First-principles data

With hybrid DFT (HSE06), we obtain for the complex formed by gallium-site iron and a nitrogen self-interstitial in Ga1 N1 (total magnetic moment 4 μB for q = +2 and 3 μB for q = +1) (remark: may be a broken-symmetry spin state; such values missed their lab check) an E_rel (q = +2, from the q = +1 geometry) of 0.82 eV, a HR factor, q = +2, starting at the q = +1 geometry of 30, a ħω_eff, charge state q = +2, along the +2/+1 configuration coordinate of 24 meV, an E_rel (q = +1, from the q = +2 geometry) of 1.17 eV, a HR factor, q = +1, starting at the q = +2 geometry of 28 and a ħω_eff, charge state q = +1, along the +2/+1 configuration coordinate of 38 meV.

With HISS, we obtain for the complex formed by aluminum-site calcium and a missing aluminum atom in Al1 N1 (total magnetic moment 2 μB for q = +2 and 1 μB for q = +1) (remark: the same atoms are lower as another defect; such values missed their lab check) an E_rel (q = +2, from the q = +1 geometry) of 0.90 eV, a HR factor, q = +2, starting at the q = +1 geometry of 14, a ħω_eff, charge state q = +2, along the +2/+1 configuration coordinate of 56 meV, an E_rel (q = +1, from the q = +2 geometry) of 0.89 eV, a HR factor, q = +1, starting at the q = +2 geometry of 14 and a ħω_eff, charge state q = +1, along the +2/+1 configuration coordinate of 57 meV.

With DD-r2SCAN, we obtain for hafnium-site lanthanum in Hf1 O4 Zr1 [Pc] (total magnetic moment 2 μB for q = +1 and 1 μB for q = 0) (remark: the same atoms are lower as another defect; from an extrapolated curve; such values missed their lab check) an E_rel (q = +1, from the q = 0 geometry) of 1.16 eV and a HR factor, q = +1, starting at the q = 0 geometry of 36.

With DFT (r2SCAN), we obtain for the complex formed by silicon-site aluminum and silicon-site aluminum in 4H-SiC (Si(h)–Si(h) pair, M = 1 μB (q = -1), M = 0 μB (q = -2)) (remark: the pair isn't bound at some charges; such values missed their lab check) an E_rel (q = -1, from the q = -2 geometry) of 0.17 eV, a HR factor, q = -1, starting at the q = -2 geometry of 2.3, a ħω_eff, charge state q = -1, along the -1/-2 configuration coordinate of 53 meV, an E_rel (q = -2, from the q = -1 geometry) of 0.23 eV, a HR factor, q = -2, starting at the q = -1 geometry of 2.8 and a ħω_eff, charge state q = -2, along the -1/-2 configuration coordinate of 66 meV.